When MgBa2S3 (space group Immm) is calculated with GGA-PBEsol, the energy of formation is -1.79 eV/atom.

We ran GW (G0W0 from r2SCAN) on MgCO3 (space group P321) (uniaxial strain ε = -1% along [0001]) and found that its calculated smallest direct gap is 8.610 eV.

We ran DD-r2SCANH on BaLi2GeO4 (space group I-42m) and found that its calculated band gap is 7.35 eV.

We ran AM05 on Ta2O5 (space group Cmmm) (at 9 GPa) and found that its calculated band gap is 2.21 eV. As measured, Ta2O5 (phase not stated) at ambient pressure has a band gap of 4.0 eV.